Computed values

According to r2SCAN, BaNb2O6 (Pmma) (remark: has imaginary modes) has an electronic part of the relative permittivity (ε_el) of 5.25, a refractive index of 2.29, a birefringence Δn of 0.304, a R (below E_g) of 0.154, an electronic polarizability of 17.8 Å³ per formula unit and a highest polar LO phonon frequency of 897 cm^-1.
At the r2SCAN and r2SCAN+rVV10 level, BaAg2TiSe3S (P1) shows an electronic part of the relative permittivity (ε_el) of 7.77, a lattice contribution to the permittivity ε_latt of 6.57, a refractive index of 2.79, a birefringence Δn of 0.173, a R (below E_g) of 0.223 and an electronic polarizability of 34.4 Å³ per formula unit.
At the HSE06 level, CrGeNbO6 (P42nm) shows an electronic part of the relative permittivity (ε_el) of 4.95, a refractive index of 2.22, a birefringence Δn of 0.152, a R (below E_g) of 0.144 and an electronic polarizability of 12.6 Å³ per formula unit.
According to HSE06, CsSbS6 (P21/c) has an electronic part of the relative permittivity (ε_el) of 4.88, a refractive index of 2.21, a birefringence Δn of 0.283, a R (below E_g) of 0.142 and an electronic polarizability of 30.7 Å³ per formula unit.